DFT results

Q: What does r2SCAN+rVV10//rev-vdW-DF2 give for the reaction AlBrI* → AlI* + Br* on Al-terminated Al3Ta(110) (remark: this method puts whole depositions too far uphill; the surface itself rearranges)?
A: The reaction energy for separately adsorbed reactants and products is 0.58 eV.

Task: estimate the LC-ωPBE-D3(BJ)/SMD//B3LYP-D4 result for the aqueous cleavage of the Sn-O bond of Sn(OH)3-OSn(OH)2CH3 (a cluster model of a tin-oxo resist) by F⁻ (3 further explicit waters, etchant at 1 mol/L, a path on which the metal first binds the new group) (remark: this method missed its lab check; includes the metal's uptake of water; the metal may hold too few waters; forms with a further bridge, which can be much lower, were left out).
Answer: Gibbs free energy of association of the separated reactants into the reactant complex at 25 °C -13.8 kJ mol⁻¹, activation free energy ΔG‡ from the isolated reactants to TS1 at 25 °C (H transfer with formation of the Sn-F bond) -0.3 kJ mol⁻¹, intermediate free energy referenced to the free reactants (bond not yet broken, entering group other than water bonded to the metal, 25 °C) -59.2 kJ mol⁻¹, ΔG‡(TS2) with respect to the separated reactants for Sn–O bond scission at 25 °C -9.7 kJ mol⁻¹ and ΔG(separated reactants → product complex) at 25 °C -25.4 kJ mol⁻¹

Q: What does r2SCAN+rVV10 give for a top Al atom (originally bonded to 2 O and 2 F) carrying 3 HCOO (the surface has 3 F fewer) on am-Al2O3 with 7.2 F per nm² of surface (1.11 nm² cell) (remark: one patch of a glass that a learned potential made; the surface is metastable, as it has a lower form)?
A: The Bader atomic charge of Al is 2.62 e, the total Bader charge on the ligands is -2.64 e, the outward relaxation of the Al atom is 0.55 Å, the shortest bond length between the Al atom and the surface is 1.83 Å and the number of unbroken bonds between the Al atom and the surface is 2.

Task: estimate the ωB97M-V//ωB97X-D3(BJ) result for dissociative electron attachment to gas-phase Si(CF3)F2 yielding F⁻ and Si(CF3)F (remark: not checked against measurements).
Answer: thermochemical threshold E_th(0 K) 1.50 eV